First-principles data

BLYP gives cubic LiCo2Sn in Fm-3m, #225 (remark: doubtful: the average over energy may be far from the value at the Fermi level itself, and can even change the other way) a density of states within about 0.2 eV of the Fermi level of 0.730 states/eV per atom.
rev-vdW-DF2 gives rhombohedral MgRuAs2 in R3m, #160 a volume of 23.4 Å³/atom.
DFT-PBE predicts that trigonal B2AsSb in P3m1, #156 has an energy of formation of 0.24 eV/atom.
EAM (force field) gives cubic Au2Pb in Fd-3m, #227 (+1% (001) biaxial strain) (remark: without LO-TO splitting) a top optical phonon of 125 cm-1.
SCAN gives cubic trizinc diantimonide in Pn-3m, #224 (under 4.5 GPa) (remark: doubtful) a density of states within about 0.2 eV of the Fermi level of 0.245 states/eV per atom.
PBEsol+U predicts that cubic perovskite CaMoO3 in Pm-3m (on the lattice of SrMoO3) has a lowest optical phonon at the zone centre (negative if imaginary) of -90.78 cm⁻¹.
DFT-PBE gives Zr3TaTe8 in P2/m (remark: doubtful: it includes the strain energy of another functional's geometry) an energy of formation of -0.75 eV/atom.
DFT-PBE gives tetragonal Ca2Zr2Ni3O8 in I4/mmm, #139 a density of states within about 0.4 eV of the Fermi level of 0.486 states/eV per atom.
DFT (LDA) predicts that trigonal Cd2Hg2S3Se in P3m1, #156 ((10-10) plane strained biaxially by +2%, remaining dimensions unchanged) has an energy relative to the unstrained cell of 8.786 meV/atom and a mean in-plane stress, positive in tension of 2.630 GPa.
HSEsol gives a nanosheet of SnGeSSe (strained +2% along both in-plane axes) (remark: doubtful) an ionization energy of 5.17 eV.
DFT-r2SCAN predicts that monoclinic PbMg5S3Se3 in Cm, #8 has a shortest distance from Se to its first shell of neighbours of 2.535 Å and a longest distance from Se to its first shell of neighbours of 2.878 Å.
RPBE gives a nanosheet of W2MoS4Se2 (strained +1% along both in-plane axes) (remark: doubtful) an electron affinity of 4.12 eV.